When Er3Al5O12 garnet is calculated with r²SCAN+U ΔSCF, scaled to measurement, the estimated lowest 4f→5d absorption energy of Ce³⁺ is 2.70 eV.